Computed values

Na/Ga co-doped zinc-blende ZnO (8.33% Na and 8.33% Ga, as fractions of cation sites), no applied stress, one SQS realization with cell contents Zn40Na4Ga4O48 by r2SCAN (remark: not checked against measurements) -> energy above the wurtzite phase 3.7 meV per formula unit
the aqueous cleavage of the Si-Si bond of Si(OH)3-SiF3 (a cluster model of silicon) by water, 3 further explicit waters, in pure water, associative path by r²SCAN-D4/SMD//B3LYP-D4 (remark: this method missed its lab check; the change with temperature is unreliable) -> per-bond log10 TST rate (rate in s⁻¹) in water alone at T = 80 °C 2.9, per-bond log10 TST rate (rate in s⁻¹) in water alone at T = 160 °C 3.3
GaN(10-10) with one OH on each surface Ga atom and one H on each surface N atom, C atom (in C3H9Si; bonded to 3 H and Si; one of 3 alike) of reacted SiMe3Cl (split into C3H10OSi (with OH from the slab, with no bond to the surface) and Cl (on Ga)), adsorbed at a surface density of 1.01 × 10¹⁴ per cm² by r²SCAN+rVV10 (remark: other products may be lower) -> C–H bond length 1.09 Å, C–Si bond length 1.86 Å, height above the topmost non-hydrogen atom of the adsorbate-free surface 2.8 Å
adsorbed SiHCl3 on the Si-terminated CoSi2(111) slab with a preadsorbed iPr-amd coverage of 1.3 nm⁻², 1.49 nm² cell, iPr-amd: N,N'-diisopropylacetamidinate by RPBE//rev-vdW-DF2 (remark: the same calculation in rev-vdW-DF2 missed its lab check on clean surfaces; the clean surface's cell may differ in width) -> E_ads − E_ads(clean surface), positive if weaker 0.03 eV
Hf(N(CH3)2)(NH3)Cp adsorbed on Hf/N-terminated HfN(100) by r²SCAN+rVV10//rev-vdW-DF2 (remark: the same calculation in rev-vdW-DF2 missed its lab check) -> formation energy taking Hf(s), CH4(g), NH3(g) and H2(g) as the reference states 4.85 eV
hydroxylated monoclinic HfO2(-111), with 2.3 terminal OH and 2.3 bridging OH per nm², C atom (in C7H12NOZr; bonded to H, 2 C and Zr; one of 5 alike) of the adsorbed product of the step O-Zr(C5H5)(NMe2)2* + H2O → O-Zr(C5H5)(NMe2)(OH)* + HNMe2 (earlier: ZrCp(NMe2)3 binds at O-H and loses NMe2 as HNMe2), coverage 0.76 per nm² by PBEsol ΔSCF on r²SCAN+rVV10 geometries (remark: its lab check passed, but had no case like this; the product may have lower forms) -> EB(C 1s) (adsorbate-free surface E_vac = 0, calibrated to one experimental line) 289.93 eV
non-crystalline LaAlO3, one Ar atom, at one cell's bottleneck, in a ring of 5 Al and 5 O atoms, centred 1.63 Å from the nearest atom of the undisturbed glass, closest contact Ar to O 2.51 Å by r²SCAN+rVV10 (remark: a learned potential made the glass; bonds of the glass change; one of the path's saddles is unconfirmed, so the barrier may be too low) -> hop distance over the barrier 4.5 Å, maximum net displacement of a glass atom in the jump over the barrier 0.9 Å, ETS − E(shallower site) for that single hop at coarser settings 1.14 eV, energy barrier for that single jump from its lower-energy side at coarser settings 2.08 eV
F-covered α-cristobalite SiO2(101), 4.9 F per nm², etch step (*O)2SiF2 + F(g) → (*O)SiF3 + *O• (F• breaking the Si-O back bond, from the Si side; once the site has reacted with 1 HF), 1.63 nm² surface cell by RPBE//r²SCAN+rVV10 (remark: not checked against measurements; a structure isn't fully relaxed) -> reactant adsorption energy before reaction (negative means binding) -0.21 eV
cubic BAs [F-43m, cubic], vanadium substituting for B, net magnetization 2 μB (q = 0), 3 μB (q = -1), metastable geometry for q = -1 by r2SCAN (remark: one charge would lose its carrier to a band) -> ΔQ (0/-1) 3.00 amu^½ Å, maximum ionic displacement between the 0 and -1 charge states 0.24 Å
3C-SiC [F-43m, cubic], Mo substituting for Si, 3C polytype, charge +1, spin 1/2, about D2d symmetry, nucleus: Si with 4 C at 1.88 to 1.89 Å, 4.36 Å from the atom with the most spin, mean of 4 alike by PBEsol on HSE06 geometries (remark: the isotropic part lacks core polarization) -> ²⁹Si isotropic hf coupling (Axx + Ayy + Azz)/3 -1.60 MHz, ²⁹Si anisotropic HFCC A_aniso (A∥ = A_iso + 2A_aniso) -0.20 MHz
wurtzite AlN, B-Ga pair (B_Al–Ga_Al), charge state +1, C1 symmetry by r2SCAN -> average distance between the defect B atom and 3 neighboring N atoms 1.528 Å, total spin magnetic moment 1 μ_B
initially bare Cu(111), then modified (added N: 1.5 per nm²), recoil ejection of N from the surface, kick along the outward normal to the N atom, which has 3 N-Cu bonds to the surface and is outermost, 0.66 nm² cell at 0 K by r2SCAN -> mean length of its N-Cu bonds to the surface before the kick 1.82 Å, net atomic charge from Bader analysis of the N atom about to be kicked -0.91 e, average net atomic charge (Bader) per Cu atom bonded to it before the recoil is applied 0.22 e
Mg3CdTe4 [P-43m], Sn on Te's site, an ordered alloy by r²SCAN+rVV10 with HSE06 band edges (remark: a further charge may be stable) -> upper limit of the stable charge-state range 4 e
initially bare GaAs(110), after adsorbing 2.2 HCl per nm², 1.35 nm² cell by r²SCAN+rVV10 (remark: from a provisional projection) -> arithmetic mean of the H-As ICOHP over added H atoms bonded to 1 As -6.10 eV, mean ICOBI per H–As bond, added H with 1 As neighbors 0.94
reaction HfF4(g) → HfF4(s) by rev-vdW-DF2 (remark: this method missed its lab check, putting depositions too far uphill) -> E_elec(products) − E_elec(reactants) -1.99 eV, reaction free energy at 200 °C with each gas at 1 bar -0.91 eV, reaction free energy at 300 °C with each gas at 1 bar -0.70 eV, reaction free energy at 400 °C with each gas at 1 bar -0.50 eV
GaAlAs2 (P-4m2) with S on 3.12% of the As sites (6.8×10²⁰ cm⁻³), ordered alloy, periodic array of neutral dopants, at the undoped r2SCAN lattice, no spin-orbit coupling by r2SCAN (remark: not checked against measurements) -> number of delocalised electrons contributed per dopant 1